First-principles data

Within r²SCAN, Sn(TeO3)2 (Pa-3) is found to have a shear modulus μ of 21 GPa and a Young's modulus (Y) of 52 GPa. Within r2SCAN+rVV10, Ba3Sc4O9 (R-3m) is found to have a shear modulus μ of 70 GPa and a Young's modulus (Y) of 179 GPa. Within r²SCAN, NiGd<sub>4</sub>Ge<sub>3</sub>O<sub>13</sub> (P6<sub>3</sub>, #173) is found to have a shear modulus μ of 44 GPa and a Young's modulus (Y) of 119 GPa. Within r²SCAN, RhNi<sub>2</sub>Si<sub>6</sub> (I4/mmm, #139) is found to have a shear modulus μ of 65 GPa and a Young's modulus (Y) of 172 GPa.